DFT results

G₀W₀@r2SCAN predicts that Ti3Pt (space group Pm-3n) has a G0W0 quasiparticle lifetime of electrons 2 eV above the Fermi level of 3.83 fs, a λ_IMFP of electrons at an energy of 2 eV (G0W0) of 1.0 nm, a λ_IMFP of electrons at an energy of 5 eV (G0W0) of 0.4 nm, a hot-hole lifetime at 2 eV (G0W0) of 2.4 fs and a G0W0 hole inelastic mean free path at 2 eV of 0.8 nm.
phonons alone in PBEsol, at 300 K predicts that epsilon-Au3In has a 300 K mean free path of conduction electrons of 10.8 nm.